Calculations on monoclinic PdCoBi2O6 (space group #14) with r2SCAN+U yield a spacing between the uppermost valence band and the next one of like spin of 0.05 eV.

Calculations on trigonal PuPtAgO6 (space group #163) with r²SCAN yield a spacing between the uppermost valence band and the next one of like spin of 0.00 eV.

With r2SCAN+U, we obtain for monoclinic CoCaF5 (space group #15) a spacing between the uppermost valence band and the next one of like spin of 0.00 eV.

Calculations on rhombohedral PuY3Rb4Te8 (space group #166) with r2SCAN+rVV10 yield a spacing between the uppermost valence band and the next one of like spin of 0.04 eV.